DFT results

product complex of the gas-phase protolysis Ir(Me-amd)(CO)2 + HI → IrI(CO)2 + HMe-amd, singlet; HMe-amd: N,N'-dimethylacetamidine, Me-amd: N,N'-dimethylacetamidinate by ωB97X-D3(BJ) -> distance between the Ir and N atoms whose bond is broken in the reaction 2.11 angstrom, MBO of the Ir–N bond that breaks in the reaction 0.47, distance between the H and I atoms whose bond is broken in the reaction 3.32 angstrom, MBO of the H–I bond that breaks in the reaction 0.00, Ir-I bond distance (bond that forms during the reaction) 2.63 angstrom, MBO(Ir–I) for the bond formed during the reaction 0.76